Calculated properties

DFT-r2SCAN run on strontium yttrium palladium oxide (SrY2PdO6) [#14] finished: elastic constant (C46) = -6.4 GPa
DFT-r2SCAN run on LaIrIn2 intermetallic [#63] finished: calculated band gap with spin-orbit coupling = 0.00 eV
DFT-r2SCAN run on ZrNiAl5 [P4/mmm] finished: elastic constant (C11) = 239 GPa, elastic constant (C12) = 38.9 GPa, elastic constant (C13) = 68.0 GPa, elastic constant (C33) = 228 GPa, elastic constant (C44) = 60.6 GPa, elastic constant (C66) = 77.2 GPa
DFT-r2SCAN run on Zr5TaFe4 [P4/mmm] finished: calculated band gap with spin-orbit coupling = 0.00 eV
DFT-r2SCAN run on lanthanum magnesium rhodium germanide (La2MgRh3Ge4) [#115] finished: mean Bader charge (La) = 1.56 e, mean Bader charge (Mg) = 1.55 e, mean Bader charge (Rh) = -0.97 e, mean Bader charge (Ge) = -0.44 e
DFT-HSE06 run on copper magnesium vanadium oxide (CuMgV2O7) [#13] finished: calculated band gap = 3.49 eV
DFT-r2SCAN run on copper iron indium selenide (Cu2FeInSe4) [#121] finished: elastic constant (C11) = 85.5 GPa, elastic constant (C12) = 58.4 GPa, elastic constant (C13) = 56.6 GPa, elastic constant (C33) = 84.2 GPa, elastic constant (C44) = 29.6 GPa, elastic constant (C66) = 31.7 GPa
DFT-r2SCAN run on YCu5 intermetallic [#216] finished: electrons per atom (filled shells, Y 4d) = 2.6, band centre from the Fermi level (filled shells, Y 4d) = -2.70 eV, electrons per atom (filled shells, Cu 3d) = 9.7, band centre from the Fermi level (filled shells, Cu 3d) = -3.09 eV